Q: What does HSEsol give for CsRbAu2I6 (I-4m2, #119)?
A: The calculated direct band gap is 1.03 eV, the crystal density is 5.66 g/cc and the signed distance to the hull of all other phases (positive above) is 7 meV/atom.

Q: What does HSE give for CsCu2AsO4 (I4/mcm, #140)?
A: The calculated direct band gap is 3.14 eV.

Q: What does HSE give for TmLuO3 (R32, #155) (remark: 4f levels left out)?
A: The calculated direct band gap is 5.94 eV.

Task: estimate the HSE result for senarmontite (antimony(III) oxide).
Answer: calculated direct band gap 4.40 eV
In experiments on Sb2O3 (orthorhombic, Pccn), the optical gap is 3.3 eV.

Q: What does GGA-PBE give for Cs3Cl4 (I4/mmm)?
A: The calculated direct band gap is 2.63 eV.

Q: What does HSEsol give for CsK2Zn3As3 (Cm, #8)?
A: The calculated direct band gap is 1.08 eV, the crystal density is 4.25 g/cc and the signed distance to the hull of all other phases (positive above) is 17 meV/atom.

Q: What does HSEsol give for AgZn2InTe4 (I-42m, #121)?
A: The calculated direct band gap is 1.49 eV, the crystal density is 5.92 g/cc and the signed distance to the hull of all other phases (positive above) is 8 meV/atom.

Task: estimate the GGA-PBE result for CsHoTe2 (R-3m, #166) (remark: 4f levels left out).
Answer: calculated direct band gap 2.00 eV

Q: What does HSE give for lithium metaphosphate (Pbcm, #57)?
A: The calculated direct band gap is 8.03 eV.

Task: estimate the HSE result for Ru3As4Te2 (P21/c, #14).
Answer: calculated direct band gap 1.81 eV

Task: estimate the HSE result for Hg2SnS4 (I-4).
Answer: calculated direct band gap 1.68 eV

Task: estimate the HSE result for LiGdCl4 (I41/a).
Answer: calculated direct band gap 5.81 eV